First-principles data

With transition-state theory on optB88-vdW//r²SCAN+rVV10, we obtain for the reaction Si(OH)(OtBu)3 → C12H27O4Si* + H* (by O-H scission; Si(OH)(OtBu)3 = tris(tert-butoxy)(hydroxy)silane) on bare (0001) face of ruthenium (supercell area 1.01 nm², p_gas = 10 Pa) (remark: r2SCAN+rVV10 missed its lab check on sticking probabilities; crowded by its periodic images; with estimated vibrations) a log10(r_net / s⁻¹) per site at 150 °C, competing reactions neglected of 4.2, a log10(r_net / s⁻¹) per site at 250 °C, competing reactions neglected of 4.2, a log10(r_net / s⁻¹) per site at 350 °C, competing reactions neglected of 4.1 and a log10(r_net / s⁻¹) per site at 450 °C, competing reactions neglected of 4.1.

With DFT (r2SCAN), we obtain for an O atom (neighbours Ga at 1.82 Å (which has 4 O), Zn at 1.94 Å (4 O), Zn at 2.02 Å (4 O); 2.57 Å from the defect) at interstitial H (charge -1; as H on metal; nearest metals Zn at 1.6 Å, Zn at 1.8 Å, In at 2.9 Å, Zn at 3.0 Å and In at 3.3 Å) in a-InGaZnO (In:Ga:Zn = 1:1:4) (remark: such values missed their lab check; a learned potential made the glass; usually not the lowest form at this charge) a nuclear quadrupole coupling constant C_Q of ¹⁷O of 4.75 MHz and a quadrupole asymmetry parameter η of 0.62.

With DFT (LDA), we obtain for a parallel bilayer of H-MoTe2 midway between AbA BcB and AbA CaC stacking (in-plane lattice strained +2% along both axes, site letters run upward, cations lowercase and anions uppercase) (remark: not checked against measurements) a stacking energy relative to AbA BcB of 30.13 meV per unit cell and a van der Waals gap (distance between facing atomic planes) of 3.455 Å.

Calculations on gaseous CoF2 with PBE0-D3(BJ) yield a molecular dipole moment of 0.00 D, an E(HOMO) of -8.89 eV, a computed HOMO–LUMO gap of 4.93 eV, a ZPE of 10.2 kJ mol⁻¹, an entropy at 298 K and standard pressure of 261 J/(mol K) and a harmonic frequency of the mode with the highest IR intensity of 771 cm⁻¹.

Calculations on the reaction 5 Rh(acac)3(g) + 3 SiHCl3(g) + 21/2 H2(g) → Rh5Si3(s) + 15 CH3CCH(g) + 15 CH2CO(g) + 9 HCl(g) + 15 H2O(g) (acac: acetylacetonate) with RPBE//rev-vdW-DF2 (remark: this method missed its lab check, putting depositions too far uphill) yield an electronic energy change of the reaction, ΔE of 36.06 eV, a Gibbs reaction energy at 200 °C, all gases at 1 bar each of 3.51 eV, a Gibbs reaction energy at 300 °C, all gases at 1 bar each of -2.77 eV and a Gibbs reaction energy at 400 °C, all gases at 1 bar each of -8.97 eV.

Calculations on the aqueous-phase oxidation of GaCl2(H2O)-NH2 (a model cluster for GaN) with H2O2 at the Ga-N bond (reactants plus 3 explicit H2O, etchant conc. 1 M, multistep oxidative route) with ωB97M-V/SMD//B3LYP-D4 (remark: this method missed its lab check; probably too high, as this functional overestimates saddles with a long O-O bond; includes the metal's uptake of water; the metal may hold too few waters) yield a Gibbs energy of the second transition state relative to the separated reactants (Ga-O forms, N-O forms, Ga-N breaks and O-O breaks, 25 °C) of 165.5 kJ/mol.

With r²SCAN on HSE06 geometries, we obtain for Mn on Hf's site in monoclinic HfO2 (P21/c) (charge -2, spin 5/2, about C1 symmetry, nucleus: O with 2 Hf at 1.96 to 2.05 Å and 1 Mn at 2.09 Å, 2.09 Å from the atom with the most spin) (remark: in a test radical the isotropic part was over 25% off the all-electron value) a ¹⁷O isotropic hyperfine coupling constant of -9.34 MHz and a ¹⁷O anisotropic HFCC A_aniso (A∥ = A_iso + 2A_aniso) of -1.32 MHz.

Calculations on a Ga atom (bonded to 4 O at 1.81 to 1.88 Å) in a-InGaZnO (In:Ga:Zn = 1:3:2) (pristine structure from quench run 1) with LAK on r²SCAN geometries (remark: such values missed their lab check; a learned potential made the glass) yield a ⁷¹Ga quadrupole coupling constant (C_Q) of 11.6 MHz.

With ωB97X-D3(BJ), we obtain for gaseous SeBr⁻ (singlet, anion of: selenium monobromide) a zero-point vibrational energy of 0.017 eV and a harmonic frequency of 282 cm⁻¹.

With LC-ωPBE-D3(BJ)/SMD//B3LYP-D4, we obtain for low-k OSG Si-O scission by 2 HF (aqueous, cluster model Si(CH3)(OH)2-OSiH3) (with 3 extra water molecules treated explicitly, 1 mol L⁻¹ preassembled etchant, via an associative pathway) (remark: this method missed its lab check) a reactant-complex free energy at 25 °C, referenced to the free reactants of 27.0 kJ mol⁻¹, a G(TS1) − G(separated reactants) for Si–F formation at 25 °C of 70.8 kJ mol⁻¹, a Gibbs free energy of the first intermediate (adduct) relative to the separated reactants at 25 °C of 58.3 kJ mol⁻¹, a free energy of the second transition state (3 hydrogen transfers) with respect to the isolated reactants at 25 °C of 60.8 kJ mol⁻¹, a second-intermediate free energy referenced to the free reactants (adduct, 25 °C) of 50.8 kJ mol⁻¹ and a ΔG of the product complex vs. separated reactants (25 °C) of 18.6 kJ mol⁻¹.

With rev-vdW-DF2, we obtain for subsurface interstitial O under the Ni-terminated δ-Ni2Si(100) surface (axes b < a < c, the most weakly bound atom of an adsorbed layer of 5.7 O atoms/nm² (3 per cell), with the others left on the surface, most stable site up to 2.15 Å deep) a height of O relative to the top atomic plane of the clean surface of -0.55 Å, a minimum O–Si interatomic distance of 1.67 Å, a minimum O–Ni interatomic distance of 1.86 Å, a distance from O to its nearest O neighbor in the adlayer of 2.64 Å and a net Bader charge of O of -1.28 e.

With transition-state theory on rev-vdW-DF2//r²SCAN+rVV10, we obtain for the reaction SiMe3(NEt2) → C7H18NSi* + H* (by C-H scission; SiMe3(NEt2) = (diethylamino)trimethylsilane) on bare (110) face of molybdenum (supercell area 1.12 nm², p_gas = 10 Pa) (remark: this method missed its lab check on sticking probabilities) a k_B T² d ln k/dT for the reaction from the adsorbed state at 250 °C of 0.26 eV, a log10 k_fwd (k_fwd in s⁻¹, adsorbed reactant) at 250 °C of 10.2, a log10 of the reverse rate constant in s⁻¹ at 250 °C of 4.2 and a log10 of the probability of reaction per gas-surface collision at 250 °C of -0.2.

With r²SCAN+rVV10, we obtain for H2 adsorbed on a full inhibitor layer of bis(dimethylamino)dimethylsilane (bound by SiMe2(NMe2)2 + H* → SiC4H12N* + C2H7N; 3.1 per nm²) on amorphous Ta2O5 with 4.7 OH per 100 Å² of surface (slab cell with a surface area of 1.27 nm²) (remark: one patch of a glass that a learned potential made; the slab has a lower form) a Δμ_z of the cell on adsorption, with z along the outward normal and positive meaning positive end outward of 0.00 e Å, a ZPVE contribution to the adsorption energy of 0.02 eV and an entropy of adsorption in the harmonic approximation at 250 °C and 1 bar of -45 J/(mol K).

With ωB97M-V/C-PCM//B3LYP-D4, we obtain for the aqueous cleavage of the Si-O bond of Si(NH2)3-OSiH3 (a cluster model of silicon oxynitride) by acid hydrolysis with H3O⁺ (3 further explicit waters, etchant at 1 mol/L, associative path) (remark: this method missed its lab check; probably overstates the barrier, as another protonated group would leave first) an activation free energy at 25 °C (largest rise from the reactants or any earlier minimum) of 106.3 kJ mol⁻¹ and a log10 of the per-bond transition state theory rate in s⁻¹ at 25 °C in 1 M etchant of -5.8.

Calculations on a single interstitial Cu atom in a-CaMgSi2O6 (mean over the most stable site of each cell) with PBEsol on r²SCAN geometries (remark: not checked against measurements; a learned potential made the glass) yield a (+2/+1) charge transition level above the VBM of 0.54 eV and a (+1/-1) charge transition level above the VBM of 3.28 eV.

Calculations on Ag (Fm-3m, cubic) (sheared along [11-2] on (111), cell otherwise free to relax) with DFT-PBEsol (remark: not checked against measurements) yield an engineering shear strain at peak shear stress of 14 %.

With B2GP-PLYP-D3(BJ)//ωB97X-D3(BJ), we obtain for the gas-phase dissociative electron attachment e⁻ + Ru(cod)(CO) → Ru(CO)⁻ + cod (cod: 1,5-cyclooctadiene) (remark: not checked against measurements; spin-contaminated) an E_th (thermochemical, 0 K) of 2.11 eV.

With DFT (r2SCAN), we obtain for an In atom (neighbours O at 2.08, 2.15, 2.17, 2.17 and 2.25 Å; nearest metal Zn at 3.04 Å; 5.01 Å from the defect) at an O vacancy (charge +1; the missing O was bonded to 1 In and 2 Zn; nearest metals In at 2.0 Å, Zn at 2.5 Å, Zn at 2.9 Å, Zn at 2.9 Å and Zn at 3.0 Å) in amorphous In-Ga-Zn oxide (In:Ga:Zn = 1:3:6) (remark: not checked against measurements; a learned potential made the glass; it may ionize in a larger cell; this method's Ga and In couplings were 30 to 70% too small in two measured radicals; the isotropic part lacks core polarization; this form is never the stable one in HSE06) a ¹¹⁵In Fermi contact hyperfine coupling of 266 MHz, a principal ¹¹⁵In hyperfine coupling constant of least magnitude of 260 MHz, an A_mid(¹¹⁵In) (hyperfine principal value of intermediate magnitude) of 260 MHz and a principal value of A(¹¹⁵In) with the largest magnitude of 279 MHz.

With r²SCAN-D4//ωB97X-D3(BJ), we obtain for the dissociation of an isolated C2F5CH2OH molecule into CF3CF2CH2O and H⁻ upon capture of a free electron (parent molecule: 2,2,3,3,3-pentafluoro-1-propanol) (remark: not checked against measurements) an E_th (thermochemical, 0 K) of 3.59 eV.

With r²SCAN+rVV10, we obtain for a free-standing rock-salt (Fm-3m) MgO(210) slab with 16 cation layers (2×1 slab model with a 39 Å² cross section, 2 HF added to each of its two faces) (remark: not checked against measurements) an interlayer spacing between cation layers 7 and 8 (numbered from the surface, averaged over both faces) of 0.931 Å and an interlayer spacing between cation layers 8 and 9 (numbered from the surface, averaged over both faces) of 0.941 Å.

Calculations on Ni on In's site in bixbyite In2O3 (Ia-3) (on the In site with 6 O neighbours at a mean 2.18 Å, net spin 1 μB at charge 0 and 2 μB at charge -1) with DFT (r2SCAN) (remark: such barriers missed their lab check, and real ones can be far lower) yield a classical thermal barrier for electron capture from the 1D configuration-coordinate model, starting charge state 0 of 0.09 eV and a Marcus barrier for electron capture in charge state 0 of 0.08 eV.

Calculations on the decomposition of adsorbed CNH2 to adsorbed NH2 and adsorbed atomic carbon over the Mo/N-terminated (001) surface of β-Mo2N with harmonic transition-state theory on r²SCAN+rVV10//rev-vdW-DF2 (remark: the same calculation in rev-vdW-DF2 missed its lab check on barriers) yield a log10 k_fwd (s⁻¹) at 200 °C of 7.8, a log10 k_fwd (s⁻¹) at 300 °C of 8.8, a log10 k_fwd (s⁻¹) at 400 °C of 9.5 and a common logarithm of the rate constant of the back reaction in s⁻¹ per site, at 300 °C and unit coverages of -0.2.

Calculations on B substituting for one Si atom at a depth of 2.3 Å in Mo/Si-terminated tetragonal MoSi2(110) with r²SCAN+rVV10 on rescaled rev-vdW-DF2 geometries (remark: the same calculation in rev-vdW-DF2 missed its lab check on pure metals) yield a substitution energy of B for Si (B referenced to gas-phase BH3 minus 3/2 H2, Si to solid Si) of 0.68 eV and a segregation energy relative to the equivalent site 4.5 Å below the surface (negative if this site is favored) of -0.10 eV.

Calculations on Ir_2 on α-cristobalite SiO2(101) with 4.9 F/nm² (not reacted with the substrate) with DFT-PBEsol (remark: the same calculation in r2SCAN+rVV10 missed its lab check; rests on an intact structure that is metastable against reacting with the surface) yield an energy of the heaped or upright form less the flat-lying form of 0.23 eV.